First-principles data

1. SrCa4O5 (space group Immm): HSE06 atomic volume 14.5 Å³/atom
2. PtAuSe3 (space group C2/m): r2SCAN+rVV10 atomic volume 24.1 Å³/atom
3. Zn2ThSe4 (space group Cccm): r2SCAN atomic volume 24.1 Å³/atom
4. LiGaH4 (space group C2221): r2SCAN atomic volume 13.0 Å³/atom